{"compound": "polar orthorhombic (Pca21) Hf0.5Zr0.5O2 with Er on 6.25% of the cation sites and compensating vacancies on 1.56% of the O sites", "system": "(111) film at -2% biaxial strain, one quasi-random Hf15Zr15Er2O63 cell, uniform polarization reversal with oxygen crossing the cation planes, through Pbcm", "method": "LDA", "remark": "the same calculation in r2SCAN+rVV10 missed its lab check; real films switch at far lower fields", "intrinsic coercive field from the maximum slope of the switching path, forward [MV/cm]": 16.7, "intrinsic coercive field for backward switching, from the steepest slope of the energy path [MV/cm]": 15.3}